| formula | system | theory | remark | BE(O 1s) relative to E_vac of the surface prior to adsorption (single-line experimental calibration) [eV] | ΔBE(O 1s) vs. the substrate peak [eV] |
|---|---|---|---|---|---|
| hydroxylated (0001) surface of α-Al2O3 with a bridging OH density of 15.3 nm⁻² | surface O atom (bonded to H and 2 Al, and to Ta of the adsorbate; donating 2 H bonds to O; 0.2 Å above the adsorbate-free surface's top heavy atom) beside intact adsorbed Ta(NtBu)(NMe2)3, adsorbate coverage of 0.73 per nm² | PBEsol ΔSCF on r2SCAN+rVV10 geometries | its lab check passed, but had no case like this | 535.49 | 1.15 |